Simulation summary

| crystal | symmetry | theory | remark | energy of mixing from K2AgSb and Cs2AgSb in the Cmcm structure [meV/atom] |
|---|---|---|---|---|
| monoclinic CsK₃Ag₂Sb₂ | Pm | LDA | doubtful: it includes the strain energy of another functional's geometry | 12.62 |